How well do first-principles methods describe Sm2O2(SO4) (C2/c)?

Density: calculated: r2SCAN 6.32 g/cm³ | lab: 6.45 g/cm³ (X-ray density); 6.5 g/cm³ (directly measured, not X-ray density)